Simulation summary

crystal, case, functional, remark, "BE(Br 3d5/2) + Φ(adsorbate-free surface) − BE(Br 3d5/2, Br bonded to Si in SiBr4 gas) [eV]"
clean Ru(0001) surface, "Br atom (bonded to Si, and to Ru of the surface; one of 3 alike) of intact adsorbed SiBr4, 0.99 nm⁻² coverage", RPBE ΔSCF on r2SCAN+rVV10 geometries, "not checked against measurements; at best metastable, as a reacted form is lower", -1.44
"Ir(111), with a quarter layer of O in fcc hollows (2×2)", "Br atom (bonded to Si) of intact adsorbed SiBr4, coverage 0.98 per nm²", PBEsol ΔSCF on r2SCAN+rVV10 geometries, "not checked against measurements; at best metastable, as a reacted form is lower", -1.82